[rev-vdW-DF2] reaction 7/4 ZrI4(g) + 1/2 Si2Cl6(g) + 7/2 H2(g) → ZrSi(s) + 3/4 ZrCl4(g) + 7 HI(g) (remark: this method missed its lab check, putting depositions too far uphill): electronic reaction energy = 5.03 eV, reaction free energy with each gas at 1 bar (200 °C) = 3.42 eV, reaction free energy with each gas at 1 bar (300 °C) = 3.13 eV, reaction free energy with each gas at 1 bar (400 °C) = 2.84 eV
[RPBE//rev-vdW-DF2] net reaction MoCl4(g) + 3SiH3CH3(g) = MoSi2(s) + SiCl4(g) + 3H2(g) + 3CH4(g) (remark: this method missed its lab check, putting depositions too far uphill): electronic reaction energy = -4.43 eV, reaction free energy with each gas at 1 bar (200 °C) = -5.43 eV, reaction free energy with each gas at 1 bar (300 °C) = -5.64 eV, reaction free energy with each gas at 1 bar (400 °C) = -5.86 eV
[r²SCAN+rVV10//rev-vdW-DF2] reaction 5 Ta(CH3)3Cl2(g) + 25/4 N2H4(g) → Ta5N6(s) + 13/4 N2(g) + 15 CH4(g) + 10 HCl(g) (remark: this method missed its lab check, putting depositions too far uphill): electronic reaction energy = -19.39 eV, reaction free energy with each gas at 1 bar (200 °C) = -29.74 eV, reaction free energy with each gas at 1 bar (300 °C) = -31.53 eV, reaction free energy with each gas at 1 bar (400 °C) = -33.29 eV
[rev-vdW-DF2] reaction Ru(Me-amd)2(CO)2(g) + 5 O2(g) → Ru(s) + 6 CO2(g) + 4 HCN(g) + 7 H2(g), Me-amd: N,N'-dimethylacetamidinate (remark: this method missed its lab check, putting depositions too far uphill): electronic reaction energy = -12.66 eV, reaction free energy with each gas at 1 bar (200 °C) = -20.97 eV, reaction free energy with each gas at 1 bar (300 °C) = -22.37 eV, reaction free energy with each gas at 1 bar (400 °C) = -23.79 eV